aqueous [HfCl(H2O)7]³⁺ (dodecahedral, singlet) was studied in ωB97M-V/SMD//B3LYP-D4 with no outer waters, where its Wiberg bond order from Hf to Cl equals 0.81, its lowest Wiberg bond order from Hf to water equals 0.36 and its highest Wiberg bond order from Hf to water equals 0.44.